Formula, Space group, Case, measured, Method, Result
CaY, Pm-3m, -1% uniaxial strain along [110], -, PBE, volume 35.6 Å³ per atom
tetragonal Mn₃SnN (manganese tin nitride), P-4m2, -, "Mn3SnN (perovskite, Pm-3m): saturation moment per atom 0.396 μB (ferromagnetic, per Mn atom)", HSE06, net magnetic moment 0.00 μB per atom
hexagonal ZrMoSi (zirconium molybdenum silicide), P-62m, lattice fixed to that of ZrRuSi, -, r2SCAN, density of states within about 0.2 eV of the Fermi level 0.964 states/eV per atom
trigonal Cd₄Pb₂SeS₅, P3m1, lattice fixed to that of Cd₄Hg₂SeS₅, -, PBEsol, calculated band gap 0.78 eV
C15 Laves phase BaPd₂, Fd-3m, "biaxial ε∥ = +1.6%, (001) plane", -, r2SCAN, density 8.925 g/cm³; mean distance to the nearest neighbour 2.979 Å; shortest distance from Ba to its first shell of neighbours 3.278 Å; longest distance from Ba to its first shell of neighbours 3.486 Å; strain normal to the (001) plane -2.044 %
hexagonal LaCu₂ intermetallic, P6/mmm, at 1 gigapascals, -, PBE+SOC, density of states within about 0.2 eV of the Fermi level 0.650 states/eV per atom; mean Fermi velocity 5.135 10⁵ m/s
trigonal platinum(IV) sulfide, P-3m1, -1.5% axial strain in the [11-20] direction, -, LDA, "energy relative to the unstrained cell 2.181 meV/atom; uniaxial stress, positive in tension -2.801 GPa"
rhombohedral InGa₅AlSb₇ (indium gallium aluminum antimonide), R3m, -, -, PET-MAD-S 1.6 (machine-learned potential), volume 29.8 Å³ per atom
palladium, -, -, bulk modulus 189 GPa (fcc), PBE, bulk modulus 168 GPa
orthorhombic Mo₄IrPt₃ intermetallic, Pmm2, "biaxial ε∥ = -1.5%, (001) plane", -, PET-MAD-S 1.6 (machine-learned potential), volume 14.7 Å³ per atom
trigonal HgZn₂SeTe₂, P3m1, "biaxial ε∥ = +1.5%, (10-10) plane", -, PET-OMAD-S (machine-learned potential), lowest optical phonon at the zone centre (negative if imaginary) 26.77 cm⁻¹
orthorhombic AgCuO (silver copper oxide), Cmme, -, -, PBEsol, volume 14.6 Å³ per atom
rhombohedral CoNiGe₂Si₂, R-3m, -, -, PBEsol, density of states within about 0.2 eV of the Fermi level 0.205 states/eV per atom
hexagonal NiMoP (nickel molybdenum phosphide), P-62m, -, -, MACE-MPA-0 (machine-learned potential), formation energy -0.33 eV per atom
monoclinic Ga₃AlB₂N₆, Cm, -, -, rev-vdW-DF2, calculated smallest direct gap 1.448 eV
hexagonal MoNbS₂Se₂, P-6m2, -, -, PBE+D3(BJ), density of states at the Fermi level 0.498 states/eV per atom